Calculated properties

[r2SCAN meta-GGA] Si diffusion along the Σ11 (332)[1-10] symmetric tilt grain boundary in bcc Mo (remark: this method missed its lab check): substitutional silicon energy relative to the most stable silicon state there = 0.00 eV, energy of the Si_Mo–V_Mo pair relative to the most stable Si state there = 1.26 eV, ΔE of the Si interstitial or interstitialcy vs. the most stable Si configuration there = 0.66 eV
[RPBE] Si diffusion along the Σ5 twist grain boundary on the (001) plane of fcc Ir (remark: the same calculation in r2SCAN missed its lab check): substitutional silicon energy relative to the most stable silicon state there = 0.00 eV, energy of the Si_Ir–V_Ir pair relative to the most stable Si state there = 0.89 eV, ΔE of the Si interstitial or interstitialcy vs. the most stable Si configuration there = 0.74 eV